DFT results

ωB97M-V/C-PCM//B3LYP-D4 gives hydrolytic Sn–N bond cleavage with H$_{3}$O⁺ in acidic aqueous solution (oxidised tin nitride surface modelled as a Sn(OH)$_{3}$-NHSn(OH)$_{3}$ cluster) (3 further explicit waters, etchant at 1 mol/L, hydrolysis) (remark: this method missed its lab check; no saddle was found, so a constrained structure stands in for it; includes the metal's uptake of water; the metal may hold too few waters; forms with a further bridge, which can be much lower, were left out) a Gibbs energy of the transition state relative to the separated reactants (Sn-N breaks, 25 °C) of -46.1 kJ/mol.

PBE0-D3(BJ)/SMD//B3LYP-D4 gives the aqueous cleavage of the Hf-O bond of HfF3-OSi(OH)3 (a cluster model of a silicate of Hf) by water (3 further explicit waters, in pure water, hydrolysis) (remark: this method missed its lab check; no saddle was found, so a constrained structure stands in for it; includes the metal's uptake of water; the metal may hold too few waters; forms with a further bridge, which can be much lower, were left out) a Gibbs energy of the transition state relative to the separated reactants (Hf-O breaks, 25 °C) of -18.3 kJ/mol.

PBE0-D3(BJ)/SMD//B3LYP-D4 predicts that the aqueous cleavage of the Y-O bond of YCl2(H2O)-OY(OH)2(H2O) (a cluster model of Y2O3) by OH⁻ (3 further explicit waters, etchant at 1 mol/L, hydrolysis) (remark: this method missed its lab check; in ωB97M-V/SMD it lies below a neighboring minimum, so is no barrier from that side; includes the metal's uptake of water; the metal may hold too few waters; forms with a further bridge, which can be much lower, were left out) has a Gibbs energy of the transition state relative to the separated reactants (Y-O breaks, 25 °C) of -37.7 kJ/mol.

ωB97M-V/SMD//B3LYP-D4 gives the Si–Br bond-breaking reaction of Si(SiH$_{3}$)$_{3}$–Br, a cluster model for Si following halogen-based etching, with OH⁻(aq) (3 further explicit waters, etchant at 1 mol/L, direct path with no adduct) (remark: this method missed its lab check; no saddle was found, so a constrained structure stands in for it; in ωB97M-V/SMD it lies below a neighboring minimum, so is no barrier from that side) a Gibbs energy of the transition state relative to the separated reactants (Si-O forms, Si-Br breaks and H transfer, 25 °C) of 30.7 kJ/mol.